DFT results

Within r²SCAN, Mo3Sb7 (space group Im-3m) is found to have a mean Bader basin volume V_Bader of Mo of 16.7 Å^3 and a mean Bader basin volume V_Bader of Sb of 24.7 Å^3.

Li2HPO3·H2O (space group P21/c) was studied in r2SCAN+rVV10, where its mean Bader basin volume V_Bader of Li equals 3.0 Å^3, its mean Bader basin volume V_Bader of H equals 4.5 Å^3, its mean Bader basin volume V_Bader of P equals 3.6 Å^3 and its mean Bader basin volume V_Bader of O equals 17.4 Å^3.

Within r2SCAN+U, Ac4NiGa3O12 (space group I4/mmm) is found to have a mean Bader basin volume V_Bader of Ni of 7.2 Å^3, a mean Bader basin volume V_Bader of Ga of 6.5 Å^3, a mean Bader basin volume V_Bader of Ac of 19.6 Å^3 and a mean Bader basin volume V_Bader of O of 11.5 Å^3.

Within r²SCAN, Li4CuPu3Se8 (space group C2/m) is found to have a mean Bader basin volume V_Bader of Li of 4.1 Å^3, a mean Bader basin volume V_Bader of Cu of 13.8 Å^3, a mean Bader basin volume V_Bader of Pu of 20.5 Å^3 and a mean Bader basin volume V_Bader of Se of 34.5 Å^3.

CaAg6Al6 (space group Immm) was studied in r²SCAN, where its mean Bader basin volume V_Bader of Ca equals 13.6 Å^3, its mean Bader basin volume V_Bader of Ag equals 22.6 Å^3 and its mean Bader basin volume V_Bader of Al equals 13.2 Å^3.

Within r²SCAN, IrPSe (space group Pbca) is found to have a mean Bader basin volume V_Bader of Ir of 17.4 Å^3, a mean Bader basin volume V_Bader of P of 14.3 Å^3 and a mean Bader basin volume V_Bader of Se of 18.9 Å^3.

Within r²SCAN, Cu5Sc5O13 (space group P1) is found to have a mean Bader basin volume V_Bader of Cu of 11.9 Å^3, a mean Bader basin volume V_Bader of Sc of 8.5 Å^3 and a mean Bader basin volume V_Bader of O of 12.6 Å^3.

Within r²SCAN, Y4Rh7As6 (space group Im-3m) is found to have a mean Bader basin volume V_Bader of Y of 13.8 Å^3, a mean Bader basin volume V_Bader of Rh of 17.7 Å^3 and a mean Bader basin volume V_Bader of As of 18.9 Å^3.

Within r²SCAN, MgCoSn4 (space group I4/mcm) is found to have a mean Bader basin volume V_Bader of Mg of 6.5 Å^3, a mean Bader basin volume V_Bader of Co of 16.1 Å^3 and a mean Bader basin volume V_Bader of Sn of 26.9 Å^3.

Within r²SCAN, La2PtGa3 (space group Fmmm) is found to have a mean Bader basin volume V_Bader of La of 22.9 Å^3, a mean Bader basin volume V_Bader of Pt of 28.4 Å^3 and a mean Bader basin volume V_Bader of Ga of 22.2 Å^3.

Within r²SCAN, VWMo (space group I4mm) is found to have a mean Bader basin volume V_Bader of V of 10.5 Å^3, a mean Bader basin volume V_Bader of W of 17.8 Å^3 and a mean Bader basin volume V_Bader of Mo of 16.2 Å^3.

Within r²SCAN, ScNiZn (space group Cmcm) is found to have a mean Bader basin volume V_Bader of Sc of 11.4 Å^3, a mean Bader basin volume V_Bader of Ni of 18.6 Å^3 and a mean Bader basin volume V_Bader of Zn of 15.8 Å^3.